Simulation summary

## trivalent Si center back-bonded to two N atoms and one O atom near the Si(001)/Si2N2O interface, 3.4 Å into the amorphous Si2N2O from interface 2, total charge 0, reaction: Si• + HF → Si-F + H
r²SCAN results
remark: one path at one site in one model; the released atom ends up bonded, not free; an end point may not be fully relaxed; the reactants have a lower arrangement; not checked against measurements
EFS − EIS: -1.18 eV

## MoSSe bilayer (SMoSe/SeMoS from the bottom) at the half-way registry between AbA BcB and AbA CaC, out-of-plane pressure of 8 GPa, stacking labeled bottom to top, anions in uppercase
optB86b-vdW results
remark: not checked against measurements; sensitive to the choice of valence shells
enthalpy relative to AbA BcB stacking: 61.91 meV per unit cell
vertical separation between the closest atomic planes of neighboring layers: 2.798 Å